Calculated properties

Within DFT (PBEsol), monoclinic Na2YBiO4 (space group P2/m) (at a pressure of 5 GPa) is found to have a lowest zone-center optical phonon frequency (negative if imaginary) of 76.87 cm-1, a ⟨ε∞⟩ of 4.568 and a direction-averaged n(0) of 2.137.